Calculated properties

Compound  Symmetry  Functional  Remark  Ni2CuAl–Rh2CuAl mixing energy (Pmm2 endmembers as reference) [meV per atom]
NiRhCuAl  Pmm2  r²SCAN  doubtful: it includes the strain energy of another functional's geometry  34.16